crystal & case & theory & remark & energy of mixing from ZnPbO2 and ZnGeO2 as such sheets [meV/atom] \\
\hline
PbZn4Ge3O8 & 2D form & AM05 & doubtful: the cell and its end members may not have kept one structure & -19.41 \\